Calculated properties

[PBEsol ΔSCF on r2SCAN+rVV10 geometries] clean Co(0001) surface, surface Co atom (bonded to 9 Co, and to C of the adsorbate; level with the adsorbate-free surface's top heavy atom) beside intact adsorbed RuCp2, adsorption density 1.19 nm⁻² (remark: its lab check passed, but had no case like this; partly dissociated, with a bond stretched by over 18%; at best metastable, as a reacted form is lower; about the mean of a spin-split line): XPS chemical shift of Co 2p3/2 from the substrate component = -0.20 eV